Q: What does r2SCAN+D3(BJ) give for Ba₄Cd₄PdRh₇ (space group #8)?
A: The electronic DOS in a window of about ±0.4 eV centered on the Fermi energy is 0.782 states/eV per atom.

Task: estimate the PBEsol result for AgAl₃Ti₂ (space group #166).
Answer: electronic DOS in a window of about ±0.4 eV centered on the Fermi energy 0.881 states/eV per atom, spin polarisation of the electronic states near the Fermi level -1.22 % and max. atomic spin moment m_s 0.061 Bohr magnetons

Task: estimate the SevenNet-l3i5 (machine-learned potential) result for the SbSc₄Te₃(100) surface (space group #139) (5.8 Å thin film).
Answer: surface energy σ 0.3 J m⁻²

Q: What does CHGNet 0.3.0 (machine-learned potential) give for BaO₆RuV (space group #149) (remark: not the ground state; without LO-TO splitting)?
A: The maximum zone-center phonon frequency (no LO-TO splitting) is 655 cm⁻¹.

Task: estimate the PBEsol result for a neutral Ru-on-Co antisite (14-fold site) in Ru2Co3Al5 (space group P4/mmm) (40-atom cell, from the pure elements).
Answer: energy of formation -0.1 eV

Q: What does MACE-MPA-0 (machine-learned potential) give for Sc2AsSb (space group P4/mmm)?
A: The mean atomic volume is 23 Å^3/atom.

Task: estimate the PBEsol result for Vac_Fe× (site 1 of 2) in Ba₂Fe₃LaO₉ (space group #164) (45-atom supercell, referenced to the pure elements).
Answer: energy of formation 3.0 eV

Task: estimate the r2SCAN result for Vac_Au× in Au₂Ni₇ (space group #162) (27-atom simulation cell).
Answer: electronic DOS in a window of about ±0.4 eV centered on the Fermi energy 1.017 states/eV per atom, spin polarisation of the electronic states near the Fermi level -68.84 % and max. atomic spin moment m_s 0.927 Bohr magnetons

Q: What does PBEsol give for Au₃V (space group #194) (remark: not the ground state)?
A: The a-axis length is 5.729 Å, the lattice constant c is 4.609 Å, the density is 16.27 g/cm3, the average nearest-neighbor distance is 2.819 Å and the shortest interatomic distance is 2.818 Å.

Q: What does r2SCAN give for the C₂N₂Nb₃Zr(110) surface (space group #123) (4.5 Å thin film)?
A: The average nearest-neighbor distance is 2.149 Å, the vertical distance between the film's topmost and bottommost nuclei is 2.424 Å and the shortest interatomic distance is 2.110 Å.

Task: estimate the LDA result for Ni_Au in AuI (gold monoiodide) (space group #70) (site fraction 1/16).
Answer: total magnetic moment per cell 1 Bohr magnetons and max. atomic spin moment m_s 0.789 Bohr magnetons

Q: What does HSE06 give for Vac_Mo× (site 1 of 5) in Mo₁₄TaW (space group #123) (32-atom supercell, referenced to the pure elements) (remark: doubtful: it includes the strain energy of another functional's geometry)?
A: The energy of formation is 4.3 eV.

Task: estimate the LDA result for Pb_Al in Al₂Pd (space group #225) (site fraction 1/32) (remark: doubtful).
Answer: electronic DOS in a window of about ±0.4 eV centered on the Fermi energy 0.334 states/eV per atom

Q: What does r2SCAN+D4 give for the AgCl₇Cs₂(010) surface (space group #139) (15.1 Å thin film)?
A: The surface energy σ is 0.2 J m⁻².

Q: What does HSE12s give for Vac_Au× in AuLi₇N₂ (space group #65) (40-atom simulation cell)?
A: The calculated largest gap near E_F is 0.827 eV, the calculated gap between the highest occupied and lowest unoccupied levels is 0.244 eV, the total magnetic moment per cell is 1 Bohr magnetons and the max. atomic spin moment m_s is 0.016 Bohr magnetons.

Task: estimate the HISS result for Wᵢ× in S₅Se₃Sn₃W (space group #8) (24-atom simulation cell).
Answer: electronic DOS in a window of about ±0.4 eV centered on the Fermi energy 0.231 states/eV per atom

Q: What does HSE06 give for C₄CoFeMn₂ (space group #5)?
A: The magnetic moment per atom is 0.7 μB/atom.

Task: estimate the PET-MAD-S 1.6 (machine-learned potential) result for BiMo₂N₆Y (space group #15).
Answer: formation enthalpy -0.6 eV/atom

Q: What does PET-OMat-S (machine-learned potential) give for Zr2RuPd (space group P4/mmm)?
A: The mean atomic volume is 18 Å^3/atom.

Task: estimate the PBEsol result for the (10-11) surface of Y2Hf2Ir3 (space group R-3m) (11.7 Å film).
Answer: work function Φ 3.4 eV

Task: estimate the PBEsol+DMFT result for a neutral Br vacancy in Tl2PdBr4 (space group P4/mmm) (28-atom cell).
Answer: largest long-lived d-shell local moment in the paramagnetic state 0.760 Bohr magnetons and instantaneous d-shell moment (maximum over sites) 0.903 Bohr magnetons

Q: What does HSE12 give for a neutral Zn vacancy (next to 12 Zn) in HfAgZn14 (space group Amm2) (32-atom cell)?
A: The electronic DOS in a window of about ±0.4 eV centered on the Fermi energy is 0.245 states/eV per atom.

Task: estimate the PBEsol result for Ir4Pb3Ge (space group Pmm2).
Answer: electronic DOS in a window of about ±0.4 eV centered on the Fermi energy 0.419 states/eV per atom

Task: estimate the r2SCAN+D3(BJ) result for Te_S× (next to 3 Bi and 3 Sb) in Bi₃S₃SbTe₃ (space group #8) (30-atom simulation cell).
Answer: average outward relaxation of the first-neighbor shell around the defect 0.161 Å and maximum atomic displacement in the host lattice 0.420 Å

Task: estimate the rVV10 result for ordered ReS₀.₅Se₀.₅Te (space group #2).
Answer: formation enthalpy -0.3 eV/atom

Task: estimate the LDA result for the Ga₂SeSi(110) surface (space group #122) (6.0 Å thin film).
Answer: calculated electronic band gap 0.2 eV

Task: estimate the HISS result for the Ba₄BrHN₂(11-20) surface (space group #166) (6.0 Å thin film).
Answer: ionisation energy 2.8 eV

Task: estimate the PBEsol result for FeGe₄Pt₃Y₂ (space group #115).
Answer: electronic DOS in a window of about ±0.4 eV centered on the Fermi energy 0.531 states/eV per atom

Q: What does r2SCAN+SOC give for Ba_K in ordered Cs₂.₅K₀.₅Bi (space group #187) (site fraction 1/4) (remark: doubtful: it includes the strain energy of another functional's geometry)?
A: The substitutional energy is -0.1 eV.

Q: What does HSE03 give for IrNbNiZn (space group #119) (remark: doubtful: the average over energy may be far from the value at the Fermi level itself, and can even change the other way)?
A: The electronic DOS in a window of about ±0.4 eV centered on the Fermi energy is 0.353 states/eV per atom.

Task: estimate the r2SCAN result for the Bi₂HgSn(110) surface (space group #225) (13.5 Å thin film).
Answer: average nearest-neighbor distance 3.171 Å, vertical distance between the film's topmost and bottommost nuclei 12.20 Å and shortest interatomic distance 3.088 Å

Task: estimate the vdW-DF-C09 result for Al₅Mg₇Sr (space group #8).
Answer: electronic DOS in a window of about ±0.4 eV centered on the Fermi energy 0.392 states/eV per atom